crystal & symmetry & case & method & remark & result \\
\hline
double perovskite Cs$_{2}$AgAuCl$_{6}$ & I4/mmm & - & DFT-PBEsol & doubtful & static dielectric constant ε$_{0}$ 14.5 \\
L21 TiCo$_{2}$Al & - & uniaxial [001] strain of +3% & DFT-r2SCAN & - & calculated E$_{g}$ 0.00 eV \\
ScSb$_{2}$ & P4/nmm & - & MACE-MPA-0 (machine-learned potential) & - & elastic modulus C$_{11}$ 87.32 GPa; elastic modulus C$_{12}$ 61.83 GPa; elastic modulus C$_{13}$ 27.95 GPa; elastic modulus C$_{33}$ 86.06 GPa; elastic modulus C$_{44}$ -256.1 GPa; Γ-point frequency of the computational cell's topmost phonon branch 197.5 cm^-1 \\
Cu$_{3}$SbS$_{4}$ & P$\bar{4}$3m & -3% biaxial strain parallel to (110) & WC & - & D(E) averaged from about 0.2 eV below to about 0.2 eV above E$_{F}$ 0.233 states/eV per atom \\
NaScRuH$_{6}$ & F$\bar{4}$3m & fixed NaLaRuH$_{6}$ cell & DFT-PBEsol & - & electron effective mass 1.01 m_0 \\
ZrPdAuIn & F$\bar{4}$3m & -2% biaxial strain parallel to (111) & DFT (LDA) & - & D(E) averaged from about 0.2 eV below to about 0.2 eV above E$_{F}$ 0.446 states/eV per atom; Fermi velocity averaged over the Fermi surface 5.760 10⁵ m/s \\
pyrite-type SnO$_{2}$ & - & +2.25% shear deformation between [110] and [001] & DFT-HSE06 & - & mean nearest-neighbour (NN) spacing 2.070 Å; distance from oxygen to the closest atom in its first coordination shell 2.062 Å; longest O bond length in the first coordination shell 2.099 Å \\
VNi5 & Cmmm & +3% uniaxial strain along [001], other dimensions held & AM05 & - & calculated E$_{g}$ 0.00 eV \\
VMoSiC$_{3}$ & P3m1 & - & DFT-PBEsol & - & V/N 11.3 Å^3/atom \\
Ga4AlP5 & I-4m2 & - & DFT-PBEsol & - & 50th-percentile optical transition energy 4.457 eV \\
Y$_{4}$IrNi$_{3}$ & I4/mmm & - & DFT-PBEsol & - & D(E) averaged from about 0.4 eV below to about 0.4 eV above E$_{F}$ 0.616 states/eV per atom; isotropic shear modulus μ (Hill approximation) 39.94 GPa; Hill Young's modulus E$_{H}$ 106.3 GPa; elastic modulus C$_{11}$ 159.5 GPa; elastic modulus C$_{12}$ 78.84 GPa; elastic modulus C$_{13}$ 76.86 GPa \\
ordered Cd$_{2}$SnSe$_{0.5}$Te$_{2.5}$ & P3m1 & - & DFT-HSE06 & doubtful: it includes the strain energy of another functional's geometry & formation energy from the elements -0.38 eV per atom \\
TiIrCu$_{4}$ & F$\bar{4}$3m & - & DFT-PBEsol & without LO-TO splitting & highest optical phonon frequency at Γ 406 cm^-1 \\
SbBPAs & R3m & - & r2SCAN+rVV10 & - & formation energy from the elements 0.00 eV per atom \\
Mn3Fe2IrSi6 & C2/m & - & r2SCAN-L & - & formation energy from the elements -0.26 eV per atom \\
Co2Pt5Ni3 & C2/m & +0.8% biaxial strain in the (001) plane & PET-OMat-S (machine-learned potential) & - & V/N 13.5 Å^3/atom \\